Simulation summary

We ran r2SCAN on a regular Si-O bond near the interface of SiO2 on Si(001) (0.5 Å into the Si from interface 1, total charge 0, reaction: Si-O + H2 → Si-H + H-O) (remark: one path at one site in one model; not checked against measurements) and found that its E$_a$,fwd is 2.10 eV, its reverse energy barrier is 1.09 eV and its ΔE$_{rxn}$ is 1.01 eV.
When a regular O atom near the interface of SiO2 on Si0.5Ge0.5(001) strained to Si (0.3 Å into the Si0.5Ge0.5 from interface 1, total charge +1, reaction: H in a bond of the channel → H on the interface's O) is calculated with HISS (remark: one path at one site in one model; more than one step, with one saddle converged; not checked against measurements), the E$_a$,fwd is 1.87 eV and the reverse energy barrier is 1.65 eV.
We ran RPBE on an unsaturated bond on a Si atom bonded to three other Si atoms, close to the interface of HfSiO$_4$ on Si(001) (0.6 Å into the Si from interface 1, the upper (001) face of Si against HfSiO4, total charge 0, reaction: Si-H → bare Si + H on a nearby anion) (remark: one path at one site in one model; the same calculation in HSE06 missed its lab check) and found that its E$_a$,fwd is 1.74 eV.
When an intact Si-O bond near the interface of m-HfO$_2$(001) on amorphous SiO$_2$ (0.6 Å into the amorphous SiO2 from interface 1, total charge 0, reaction: Si-O + HF → Si-F + H-O) is calculated with HISS (remark: one path at one site in one model; the bonds that change differ from those named; an end point may not be fully relaxed; not checked against measurements), the E$_a$,fwd is 1.88 eV, the reverse energy barrier is 1.12 eV and the ΔE$_{rxn}$ is 0.77 eV.